First-principles data

Y₂MnIr₃ (space group P6₃/mmc) by DFT (r2SCAN) => mean atomic volume 17.8 Å³/atom
Ni₇PdSi₈(01-1) surface (space group P-1), spin polarization neglected by DFT (r2SCAN) => surface energy γ 1.79 J/m²
Mn₂HfS₆ (space group P-3m1) by r2SCAN+rVV10 => ρ 4.52 g cm⁻³, energy relative to competing phases 31 meV per atom, cohesive energy of the solid 4.67 eV atom⁻¹
MoNiB₂ (space group Pnma) by DFT (r2SCAN) => ρ 7.93 g cm⁻³, energy relative to competing phases 21 meV per atom, cohesive energy of the solid 6.06 eV atom⁻¹, density of states at the Fermi level 0.23 per eV per atom